DFT results

When Y2ZnTl (space group Fm-3m) is calculated with LDA, the dimensionless spin-fluctuation-mediated repulsion μₛ is 0.36.